Compound & Case & Theory & Remark & Infrared intensity I$_⊥$ (per cell, field perpendicular to the surface plane) [km/mol] \\
\hline
low-cristobalite SiO$_2$(101) (single-silanol coverage: 4.9 nm⁻²) & band of the antisymmetric Si-O stretch of O bonded to C and Si (mixed with the O-C stretch of CH3 bonded to O; 2 modes per cell) at the reacting site after the step O-H* + Si(nPr)(OMe)3 → O-Si(OMe)3* + C3H8, 1.6 nm² supercell & PBEsol & not checked against measurements; the product may have lower forms & 33 \\